Calculated properties

potassium tetrafluoroscandate (C2/m) / r²SCAN / highest polar longitudinal frequency: 635 cm-1
Ca2CoZrO6 (P21/c) / r2SCAN+U and PBEsol+U / highest polar longitudinal frequency: 703 cm-1
Mg2TaN3 (C2/c) / r²SCAN / highest polar longitudinal frequency: 854 cm-1
MnPt3O6 (Cmmm) / r2SCAN+U and PBEsol+U / highest polar longitudinal frequency: 714 cm-1
AgGa(SO4)2 (C2/m) / r²SCAN / highest polar longitudinal frequency: 1294 cm-1
CaZn2(OH)6·2H2O (P21/c) / r²SCAN / highest polar longitudinal frequency: 3787 cm-1
Cd2Sn2SbP3 (C2) / r2SCAN and r2SCAN+rVV10 / highest polar longitudinal frequency: 344 cm-1
Cu2Ga2SeS3 (C2) / r²SCAN / highest polar longitudinal frequency: 377 cm-1
ZnMnGeO4 (Pnma) / r2SCAN+U and PBEsol+U / highest polar longitudinal frequency: 814 cm-1
YNi(SO4)(OH)3 (Pnma) / r2SCAN+U and HSE06 / highest polar longitudinal frequency: 3641 cm-1
DyFeO3 (Pnma) / r2SCAN+U and HSE06 / highest polar longitudinal frequency: 666 cm-1
Y4MnOS6 (P63mc) / r2SCAN and HSE06 / highest polar longitudinal frequency: 470 cm-1
SrCaCr2O8 (I-4m2) / r²SCAN / highest polar longitudinal frequency: 1022 cm-1
YAlO3 (R-3c) / r²SCAN / highest polar longitudinal frequency: 790 cm-1
BaCu(SeO3)2 (C2/c) / r2SCAN and HSE06 / highest polar longitudinal frequency: 846 cm-1
BaCoRhO6 (P1) / r2SCAN+U and HSE06 / highest polar longitudinal frequency: 681 cm-1